First-principles data

r2SCAN+rVV10 predicts that coherently strained Au on Pt(111) (3 monolayers) (remark: the slab's magnetism may be an artefact) has a work function, φ of 5.42 eV, a closest film–substrate contact to Pt, first film layer of 2.87 angstrom, an atoms-in-molecules (AIM) charge per atom of the first layer of 0.03 e, a magnitude of the topmost atomic layer's Hirshfeld magnetic moment per atom (spin only) of 0.00 Bohr magnetons and a d-band center (ε_d) of the topmost layer relative to E_F of -3.77 eV.

detailed balance with unit sticking on rev-vdW-DF2 predicts that CH3Cl adsorbed on Si-terminated ZrSi2(021) (axes c < a < b) (remark: this method missed its lab check on binding energies) has a log10 of the rate constant for desorption in s⁻¹ at 200 °C of 11.0, a log10 of the rate constant for desorption in s⁻¹ at 300 °C of 11.6 and a log10 of the rate constant for desorption in s⁻¹ at 400 °C of 12.1.